First-principles data

Compound & Symmetry & System & Theory & Remark & Result \\
\hline
the gas-phase dissociation Ta(NH2)⁺ → Ta⁺ + NH2 & - & - & ωB97M-V//ωB97X-D3(BJ) & not checked against measurements; a ground state's spin is unsure; an atom's spin-orbit lowering may be too small & dissociation energy at 0 K 4.56 eV \\
splitting of Ru(CH$_{2}$CHCHCH$_{2}$)(CO)* into co-products Ru(CO)* and CH$_{2}$CHCHCH$_{2}$* on the (0001) face of ruthenium & - & - & r²SCAN+rVV10//rev-vdW-DF2 & this method puts whole depositions too far uphill & reaction energy (each species adsorbed separately) 0.13 eV \\
ruthenium at the Σ5 (310)[001] symmetric tilt grain boundary in bcc molybdenum & - & replacing the most tightly squeezed molybdenum atom, one solute atom for every 0.78 nm² & r²SCAN & this method missed its lab check & segregation energy from a substitutional site in bulk Mo (negative if bound) -0.05 eV \\
wurtzite GaN with Zn on 8.33% of the cation sites and Ge on 8.33% of the cation sites & - & stress-free, one quasi-random Ga40Zn4Ge4N48 cell, single domain & HSE06 & not checked against measurements & elastic constant C11 356 GPa; elastic constant C12 131 GPa; elastic constant C13 96 GPa; elastic constant C33 384 GPa; elastic constant C44 97 GPa \\
reaction B$_{2}$(OH)$_{4}$(g) + e⁻ → HOB(OH)B(O)OH(g) + H⁻(g) & - & parent molecule: tetrahydroxydiboron & ωB97M-V//ωB97X-D3(BJ) & not checked against measurements & thermochemical threshold energy at 0 K 3.77 eV \\
amorphous 5:1:6 indium-gallium-zinc oxide & - & In atom (bonded to 4 O; 3.82 Å from the defect) at an O vacancy (charge 0; the missing O was bonded to 2 In and 1 Ga; nearest metals Ga at 1.5 Å, In at 1.8 Å, Zn at 3.2 Å, In at 3.3 Å and Zn at 3.4 Å) & LAK on r²SCAN geometries & such values missed their lab check, which had only other elements; a learned potential made the glass; includes a lasting rearrangement of the glass & quadrupole coupling C_Q of ¹¹⁵In -212 MHz \\
pristine Si(001)(2×1) & - & band of the P-H stretch of PH2 bonded to Si (2 modes per cell) at the reacting site after the step PH3(g) → PH2* + H* (at the two atoms of one dimer (bare Si and bare C)), 2.4 nm² supercell & r²SCAN+rVV10 & the product may have lower forms & harmonic wavenumber (intensity-weighted mean) 2351 cm-1; anharmonic wavenumber (Morse estimate) 2258 cm-1; harmonic wavenumber with D in place of H 1687 cm-1 \\
molybdenum phosphide (MoP) & P$\bar{6}$m2 & self-supporting film (orientation (0001), thickness 1.75 nm), 11 atomic layers thick, Mo-terminated top and bottom, top side covered with 5.5 ordered F adatoms per nm², current in the [1$\bar{1}$00] direction at 300 K & r²SCAN & not checked against measurements & ballistic conductance per width (Fermi level shifted by -0.2 eV) 13.4 G₀/nm; ballistic conductance per width (Fermi level shifted by -0.1 eV) 12.8 G₀/nm; ballistic conductance per width (Fermi level shifted by +0.1 eV) 12.9 G₀/nm; ballistic conductance per width (Fermi level shifted by +0.2 eV) 12.7 G₀/nm \\
dried amorphous SiO$_{2}$ surface with strained, exposed Si and a free OH density of 1.4 nm⁻² & - & C atom (in C5H9O2; bonded to 2 O and C) of reacted tBuCOOH (split into C5H9O2 (on Si) and H (on O)), adsorbate coverage of 0.69 per nm² & PBEsol ΔSCF on r²SCAN+rVV10 geometries & not checked against measurements; one small patch, and a learned potential made the glass; the surface is metastable, as it has a lower form; other products may be lower; less sure, as electrons probably drifted into a level that the hole pulls down & core-level C 1s binding-energy shift (relative to C bonded to 2 O and C in gaseous tBuCOOH) 0.11 eV \\
wurtzite-type AlN with calcium substituted on 8.33% and titanium on 8.33% of the cation sites & - & (0001)-oriented film at +2% biaxial strain, single Al$_{40}$Ca$_{4}$Ti$_{4}$N$_{48}$ special quasirandom structure, monodomain & r²SCAN+rVV10 & this method missed its lab check & piezoelectric constant d33,f of a clamped film (along its normal) 8.79 pm/V \\
monoclinic (P21/c) HfO$_{2}$ with La on 12.5% and Ce on 6.25% of cation sites and compensating vacancies on 3.12% of O sites & - & σ = 0, single SQS configuration, Hf$_{26}$La$_{4}$Ce$_{2}$O$_{62}$ & HSE06 & not checked against measurements & mean optical permittivity 4.29 \\
supported Ta_3 cluster on bare c-TaN(100) with a distorted substrate & - & minimum-energy configuration found, non-reacted with the surface & PBEsol & the same calculation in r2SCAN+rVV10 missed its lab check; rests on an intact structure that is metastable against reacting with the surface; a soft, vacancy-free slab, unlike the real crystal & binding energy per atom against isolated adatoms (positive if bound) 1.31 eV; energy to detach one atom as an isolated adatom 1.82 eV; energy per atom relative to the bulk metal 1.88 eV; binding energy per atom against free atoms (positive if bound) 7.05 eV \\
Gd-doped tetragonal (P42/nmc) ZrO$_{2}$ with Gd on 12.5% of cation sites and compensating vacancies on 3.12% of O sites & - & film constrained in plane to the (111) net of the polar phase, biaxially strained by -2%, own lowest-energy orientation, alloy modeled by one Zr$_{28}$Gd$_{4}$O$_{62}$ SQS & r²SCAN & not checked against measurements; the tetragonal cell is distorted, and is tetragonal only on average & mean optical permittivity 4.94 \\
iPr-amd* + CH$_{3}$OH* → HiPr-amd* + CH$_{3}$O* on the Co(0001) surface & - & HiPr-amd: N,N'-diisopropylacetamidine, iPr-amd: N,N'-diisopropylacetamidinate & r²SCAN+rVV10//rev-vdW-DF2 & not checked against measurements & reaction energy (each species adsorbed separately) -0.38 eV \\
gas-phase dissociative electron attachment e⁻ + GeMe3(SiCl3) → GeMe3 + SiCl3⁻ & - & - & B2GP-PLYP-D3(BJ)//ωB97X-D3(BJ) & not checked against measurements & thermochemical threshold energy at 0 K 0.55 eV \\
gaseous Si(CF3)Cl & - & name: chloro(trifluoromethyl)silicon & ωB97X-D3(BJ) & - & Si-C distance 1.983 Å; Si-Cl distance 2.053 Å; C-Si-Cl angle 96 degrees \\
hydroxylated alpha-Al$_{2}$O$_{3}$ (0001) carrying 15.3 × 10¹⁴ bridging OH/cm² & - & band of the rock of SiH2 bonded to Cl and O (mixed with the twist of SiH2 bonded to Cl and O; one mode per cell) at the reacting site after the step O-H* + SiH2Cl2 → O-SiH2Cl* + HCl, 1.4 nm² supercell & PBEsol & not checked against measurements; the product may have lower forms; rough, from few k-points & infrared intensity (per cell, summed over both in-plane directions) 170 km/mol \\
3-layer stack of H-MoTe2 in AbA BcB AbA stacking & - & sites labeled bottom to top, uppercase for anions and lowercase for cations & r²SCAN+rVV10 & not checked against measurements & valence band maximum relative to the vacuum above (at Γ) -4.990 eV; share of the valence band maximum on layer 1 from the bottom 19 %; share of the valence band maximum on layer 2 from the bottom 62 %; share of the valence band maximum on layer 3 from the bottom 19 %; conduction band minimum relative to the vacuum above (at 0.60 of the way from Γ to K) -3.903 eV; share of the conduction band minimum on layer 1 from the bottom 30 % \\
one Cr atom on free-standing monolayer h-BN with a 21.8° tilt boundary of pentagons and heptagons, with N-N bonds & - & where it lands from below & r²SCAN+rVV10 & this method missed its lab check & height above the sheet's mid-plane -2.62 Å \\
clean TiN(100) & - & reaction MoCl5 → MoCl5* (between the inhibitors) at a full inhibitor layer of methanethiol (bound by MeSH → CH3S* + ½ H2; 6.2 per nm²), less one molecule per cell,, 1.78 nm² slab cell, gas phase at 10 Pa & transition-state theory on r²SCAN+rVV10 & not checked against measurements; from a constrained structure, not a true saddle; its electronic state is in doubt; the adsorbed precursor is ionized, so this holds only at about one per cell; the top may be a constrained point on the way into the layer; with estimated vibrations & log10 of the prefactor of the reaction from the adsorbed state in s⁻¹ (400 °C) 12.2; log10 of the rate constant of the reaction from the adsorbed state in s⁻¹ (400 °C) 11.7 \\
gaseous SO2H2⁺ & - & doublet, cation of: dihydridodioxosulfur & ωB97X-D3(BJ) & the ion is at best metastable & zero-point energy 0.690 eV; lowest harmonic wavenumber 403 cm-1; highest harmonic wavenumber 2502 cm-1 \\
β-silicon nitride & - & interstitial Pt, charge +1, spin 1/2, about Ci symmetry, nucleus: Si with 4 N at 1.71 to 1.77 Å, 2.84 Å from the atom with the most spin, mean of 2 alike & HSE06 & the isotropic part lacks core polarization & principal ²⁹Si hyperfine value (smallest in size) -0.58 MHz; principal ²⁹Si hyperfine value (middle in size) -0.62 MHz; principal ²⁹Si hyperfine value (largest in size) -2.28 MHz \\
amorphous 10:1:1 indium-gallium-zinc oxide & - & O atom (bonded to 3 In; 2.84 Å from the defect) at an O vacancy holding two H (charge 0; as two H on metals; the missing O was bonded to 3 In and 1 Zn; nearest metals In at 2.1 Å, In at 2.2 Å, Zn at 2.3 Å, In at 3.1 Å and In at 3.2 Å) & r²SCAN & such values missed their lab check; a learned potential made the glass & quadrupole coupling C_Q of ¹⁷O 4.75 MHz; field-gradient asymmetry η 0.34 \\
gaseous SiBr2I2 & - & name: dibromodiiodosilane & ωB97M-V//ωB97X-D3(BJ) & - & I 5p share of the orbital emptied by vertical ionization 96 %; root-mean-square radius of the orbital emptied by vertical ionization 2.5 Å \\
B3-type Al$_{0.75}$Sc$_{0.25}$N with Y at 4.17% cation-site occupancy & - & σ = 0, single SQS configuration, Al$_{34}$Sc$_{12}$Y$_{2}$N$_{48}$ & r²SCAN+rVV10 & - & mean Bader charge of Al 2.48 e; mean Bader charge of Sc 1.86 e; mean Bader charge of Y 1.95 e; mean Bader charge of N -2.31 e \\
gallium phosphide (GaP) & - & O dopant on a P site, defect charge -1, concentration 1e20 cm⁻³, carrier-phonon scattering not included & HSE06 (partly with r²SCAN force constants) + T-matrix and Boltzmann transport & the same calculation in r2SCAN missed its lab check on dopants that give free carriers; the defect's scattering is probably a little low; from a small supercell, whose images affect the defect strongly & mean phonon-defect scattering rate from the force-constant change alone (0.5 THz) 0.040 ns⁻¹; mean phonon-defect scattering rate from the force-constant change alone (1 THz) 0.77 ns⁻¹; mean phonon-defect scattering rate from the force-constant change alone (1.5 THz) 6.6 ns⁻¹; mean phonon-defect scattering rate from the force-constant change alone (2 THz) 130 ns⁻¹; mean phonon-defect scattering rate from the force-constant change alone (3 THz) 82 ns⁻¹ \\
otherwise H-covered Si(001)-2×1, with one Ga atom just under the site & - & reaction SiHCl3(g) → SiHCl2* + Cl* (dissociative adsorption) at the two atoms of one dimer (bare Si and bare Si), 2.36 nm² cell & r²SCAN+rVV10 & - & zero-point correction to the activation barrier (from the adsorbed state) -0.03 eV; zero-point correction to the transition-state energy (relative to the separated reactants) -0.02 eV; zero-point correction to the adsorption energy before reaction 0.01 eV; zero-point correction to the reaction energy (from the separated reactants to the product) 0.01 eV \\
ferroelectric orthorhombic hafnium oxide & - & Si dopant on a Hf site next to a Si dopant on a Hf site, lowest-energy configuration for each charge state & DD-r²SCAN & its two charges lie on unlike sites or axes; not checked against measurements & transition level above valence band (0/-2) 5.07 eV; pressure coefficient of the transition level's height above the valence band (0/-2) 59 meV/GPa; pressure coefficient of the transition level's depth below the conduction band (0/-2) -47 meV/GPa \\
CH$_{3}$C(CH$_{3}$)N_ads → CH$_{3}$C(CH$_{2}$)N_ads + H_ads on silicon-terminated NiSi$_{2}$(111) & - & - & harmonic transition-state theory on rev-vdW-DF2 & this method missed its lab check on barriers & log10 of the forward rate constant in s⁻¹ (200 °C) 1.1; log10 of the forward rate constant in s⁻¹ (300 °C) 3.0; log10 of the forward rate constant in s⁻¹ (400 °C) 4.3; log10 of the backward rate constant in s⁻¹ (300 °C, per site at unit coverages) 3.8 \\
interstitial H in non-crystalline In$_{2}$O$_{3}$ & - & N = 180 atoms, sample 4 & DD-PBE0 & a learned potential made the glass; not checked against measurements & transition level below conduction band (+1/-1, between each charge's most stable site, counting only the hydride at -1) -0.90 eV; transition level below conduction band (+1/-1, between each charge's most stable site) -0.60 eV \\
Ba$_{3}$Ge$_{5}$ & Cmcm & after r2SCAN structural relaxation, unit cell with b < a < c & r²SCAN with spin–orbit coupling & - & ballistic conductance per area (across the (111) plane) 0.207 ×10¹⁵ S/m² \\
gas-phase reaction ScCp2(OiPr) → ScCp2 + OiPr & - & - & PBE0-D3(BJ) & not checked against measurements & bond dissociation enthalpy at 298 K 425.2 kJ/mol; reaction entropy at 298 K and 1 bar 197 J/(mol K) \\